{"formula": "C12H15N5O3", "sg": "P-1", "xc": "HSE06", "calculated band gap E_g [eV]": 4.0}
{"formula": "rhombohedral Rb₆MnI₈", "sg": "R3̄, rhombohedral", "xc": "r2SCAN+U+rVV10", "calculated band gap E_g [eV]": 3.6}
{"formula": "triclinic C₆H₁₂N₂O₅S", "sg": "P1̄, triclinic", "xc": "r2SCAN+rVV10", "calculated band gap E_g [eV]": 3.2}
{"formula": "hexagonal V₃SiS₆", "sg": "P6₃/mcm, hexagonal", "xc": "HSE06", "calculated band gap E_g [eV]": 0.8}